## α-quartz SiO2(0001) with 9.7 geminal silanols per nm², etch step (*O)2Si(OH)2 + COF2(g) → (*O)2SiF(OH) + COF(OH)(g) (COF2 replacing OH), 1.44 nm² cell
r2SCAN+rVV10 results
r(Si–F) for the newly formed bond, product: 1.59 Å

## beta-Si3N4 (0001) surface bearing 6.0 NH2 and 6.0 NH per nm², etch step (*N)2(*NH)Si(NH2) + HF(g) + MeOH(g) → (*N)2(*NH)SiF + CH3OH(g) + NH3(g) (HF replacing NH2, with MeOH as the proton's relay), 1.50 nm² supercell
r2SCAN+rVV10 results
r(Si–F) for the newly formed bond, product: 1.61 Å

## Si(100)-(2×1), with one H on each dimer atom, etch step (*Si)2(*SiH)Si(OH) + HF(g) → (*Si)2SiF(OH) + *SiH2 (HF breaking the Si-Si dimer bond), 1.18 nm² cell
r2SCAN+rVV10 results
r(Si–F) for the newly formed bond, product: 1.61 Å
r(Si–H) for the newly formed bond, product: 1.48 Å